First-principles data

When the O atom (of those within 4 Å) whose 1s level changes most at an O vacancy (charge +2) in Ga2O3 in the amorphous state is calculated with LAK with a full core hole on r2SCAN geometries (remark: such values missed their lab check; a learned potential made the glass; some sites aren't minima in HSE06; some sites include a lasting rearrangement of the glass), the site-averaged O K-edge onset shift ΔE_onset (39 sites, relative to the same atom in the defect-free cell) is -0.04 eV, the shift of the O K-edge absorption threshold with respect to the same atom in the absence of the defect, minimum across 39 sites is -2.58 eV, the O K-edge absorption onset shift relative to the same atom without the defect, maximum over 39 sites is 0.95 eV, the O K-edge onset shift std. dev. (1σ, 39 sites) is 0.62 eV, the averaged shift in the absorption threshold energy of the O K edge relative to the same atom without the defect, 34 sites bonded to 3 Ga is 0.09 eV and the averaged shift in the absorption threshold energy of the O K edge relative to the same atom without the defect, 3 sites bonded to 4 Ga is -0.45 eV.
When an O atom (neighbours Ga at 1.83 Å (which has 4 O), Zn at 1.94 Å (4 O), Zn at 2.02 Å (4 O); 3.4 Å from the defect) at an O vacancy (charge 0; the missing O was bonded to 1 Ga and 3 Zn; nearest metals Ga at 1.6 Å, Zn at 1.8 Å, Zn at 2.5 Å, Zn at 2.7 Å and Ga at 3.6 Å) in amorphous gallium-zinc oxide (1:1 Ga:Zn) is calculated with r2SCAN with half a core hole (remark: such values missed their lab check; a learned potential made the glass), the change in oxygen K-edge X-ray absorption onset energy from that of the same atom without the defect is -0.38 eV and the shift of the intensity-weighted mean energy of the O K-edge absorption vs. the same atom with the defect absent is 0.24 eV.